DFT results

| Formula | Space group | Case | Theory | Remark | Result |
|---|---|---|---|---|---|
| AgCu$_3$ | Imma, no. 74 | - | HSE12s | - | DOS within ~0.2 eV of E$_F$ 0.233 states/eV per atom |
| MgSc2In | Pmmm | (110) surface, 5.2 Å film | vdW-DF-cx | - | DOS within ~0.2 eV of E$_F$ 1.584 states/eV per atom |
| Li$_3$NdBi$_2$ | P$\bar{3}$m1, no. 164 | - | TASK | - | DOS within ~0.2 eV of E$_F$ 1.006 states/eV per atom; spin polarization around the Fermi energy 83.73 %; largest atomic spin magnetic moment 3.243 μB |
| ZrNbNiSi$_2$ | C2/m, no. 12 | - | HSE | - | DOS within ~0.2 eV of E$_F$ 0.339 states/eV per atom |
| (110) CrMnCoSi surface | F$\bar{4}$3m, no. 216 | 7.9 Å film | GGA-PBEsol | doubtful | DOS within ~0.2 eV of E$_F$ 0.809 states/eV per atom; spin polarization around the Fermi energy 14.30 %; largest atomic spin magnetic moment 2.846 μB |
| Nb$_2$FePd | P4/mmm, no. 123 | - | HISS | - | DOS within ~0.2 eV of E$_F$ 0.780 states/eV per atom; mean carrier speed at the Fermi energy 3.840 10⁵ m/s |
| (100) ordered In$_{0.75}$Al$_{0.25}$Sb surface | C2/m, no. 12 | 21.0 Å film | r²SCAN | - | DOS within ~0.2 eV of E$_F$ 0.468 states/eV per atom |
| (110) RhPt$_3$ surface | P4/mmm, no. 123 | 5.8 Å film | GGA-PBEsol | - | DOS within ~0.2 eV of E$_F$ 1.867 states/eV per atom |
| (11$\bar{2}$0) LaY$_4$Se$_5$ surface | R$\bar{3}$m, no. 166 | 8.1 Å film | r²SCAN | - | DOS within ~0.2 eV of E$_F$ 0.593 states/eV per atom |
| (110) Nb$_2$Ru$_3$Al surface | P4/mmm, no. 123 | 8.7 Å film | r²SCAN+SOC | doubtful | DOS within ~0.2 eV of E$_F$ 0.478 states/eV per atom |
| Ca3Ag2Zn | P4/mmm | (101) surface, 3.4 Å film | HSE | doubtful | DOS within ~0.2 eV of E$_F$ 0.682 states/eV per atom |
| (100) La$_3$Pd surface | Pnma, no. 62 | 3.6 Å film | GGA-PBEsol | - | DOS within ~0.2 eV of E$_F$ 2.326 states/eV per atom |